## CuO₂Sn, two-dimensional structure, +2% uniaxial strain along a shortest lattice vector, other dimensions held
PBE+D3(BJ) results
E_strained − E_unstrained: 3.081 meV per atom
uniaxial stress (tension positive): 1.310 N/m

## Co₄GeSi₃ (R3, No. 146), +2% biaxial strain in the (10-10) plane
GFN1-xTB (tight binding) results
E_strained − E_unstrained: 7.770 meV per atom
average in-plane normal stress (+ tensile, − compressive): 5.162 GPa

## OS₂Sb₂, two-dimensional structure, +4.8% uniaxial strain in its plane, at right angles to a shortest lattice vector, other dimensions held
PBEsol+D3 results
E_strained − E_unstrained: 7.871 meV per atom
uniaxial stress (tension positive): 1.163 N/m

## Br₆CrFe, two-dimensional structure, -0.8% biaxial strain in its plane
PET-OMat-S (machine-learned potential) results
remark: not the ground state
E_strained − E_unstrained: 0.705 meV per atom
average in-plane stress σ2D (+ tensile, − compressive): -0.345 N/m

## MgO₂Zn (P3m1, No. 156), +3% uniaxial strain along [11-20]
MACE-MPA-0 (machine-learned potential) results
E_strained − E_unstrained: 3.896 meV per atom
uniaxial stress (+ tensile, − compressive): 3.305 GPa

## CGeSi₆ (Cm, No. 8), -2.4% biaxial strain in the (100) plane
PET-MAD-S 1.6 (machine-learned potential) results
E_strained − E_unstrained: 13.77 meV per atom
average in-plane normal stress (+ tensile, − compressive): -5.177 GPa

## Zr3CN (R3c), +2.4% biaxial strain in the (0001) plane
PET-OMat-S (machine-learned potential) results
E_strained − E_unstrained: 17.68 meV per atom
average in-plane normal stress (+ tensile, − compressive): 7.793 GPa

## CSi₁₁ (Pm, No. 6), -0.5% biaxial strain in the (001) plane
MACE-MPA-0 (machine-learned potential) results
E_strained − E_unstrained: 0.491 meV per atom
average in-plane normal stress (+ tensile, − compressive): -0.859 GPa